First-principles data

TaZr2C3 (P4/nmm) by r2SCAN => energy of formation -0.96 eV per atom
ordered Ba0.5Ca0.5Si2 (P-3m1, no. 164) by HSE06 => theoretical band gap 0.00 eV
Sc3LiIn3Si2 (P-62m), on the lattice of Sc3CuIn3Si2 by r2SCAN => resistivity at 300 K 36.1 μΩ cm
As2CdK4 (R-3m, no. 166) by r2SCAN => energy of formation -0.55 eV per atom
CN2O2Y2 (P63/mmc, no. 194) by r2SCAN => static permittivity 10.9
Br2CsF4GeRb (I-4m2, no. 119) by r2SCAN (remark: doubtful) => hole mass (harmonic mean over directions) 3.157 m_e
H6InNaRu (P312, no. 149) by SevenNet-0+D3(BJ) (machine-learned potential) => energy of formation -0.20 eV per atom
Au2CdGeSe2S2 (P1) by HSE06 (remark: without LO-TO splitting) => top optical phonon 412 cm⁻¹
As2BaSrZn (Cmc21, no. 36) by r2SCAN => density 5.061 g/cm³, mean distance to the nearest neighbour 2.834 Å, lattice constant a 4.423 Å, lattice constant b 17.16 Å, lattice constant c 7.613 Å, mean distance from the As site to its first shell of neighbours 2.999 Å
O8PdSrV2 (P-3, no. 147) by PBEsol+DMFT => theoretical band gap 2.58 eV
GeSi5 (Cmc21) by r2SCAN => energy of formation 0.12 eV per atom
SnGeO4 (I-4m2) by r2SCAN (remark: without LO-TO splitting) => top optical phonon 818 cm⁻¹